Calculated properties

Compound	Case	Functional	Remark	Transition level above valence band of monoclinic HfO2 (+1/-1) [eV]
O vacancy plus F close to the interface between monoclinic-phase HfO₂(001) and amorphous SiO₂	0.7 Å inside the m-HfO₂ layer, measured from interface 1	r²SCAN	one site in one model; its rebonding leaves an atom further out short of a bond; the same calculation in HSE06 missed its lab check	3.99